First-principles data

compound  symmetry  theory  dip position in the reflection spectrum [nm]  dip reflectivity R_dip [%]
orthorhombic RhPd2S4  Imma, orthorhombic  r²SCAN  420  42
tetragonal AlIrSrSi2  I-4m2, tetragonal  r²SCAN  740  45
La4RhPtBr2  P2/m  r²SCAN+rVV10  600  28
orthorhombic AlCu5Y6  Cmmm, orthorhombic  r²SCAN  420  36
tetragonal PdTi2HfN  P4/mmm, tetragonal  r²SCAN  570  46
tetragonal BiF4  I41/amd, tetragonal  r²SCAN  680  2
tetragonal Nb4Ta3  I4/mmm, tetragonal  r²SCAN  570  45
cubic InAuPdY  F-43m, cubic  r²SCAN  440  26
orthorhombic V4KO10  Cmcm, orthorhombic  r²SCAN+U  670  12
orthorhombic AlY2Te  Cmcm, orthorhombic  r²SCAN+rVV10  400  28
WMoRh4  C2/m  r²SCAN  540  63
orthorhombic Sc4PS3  Cmmm, orthorhombic  r²SCAN  520  11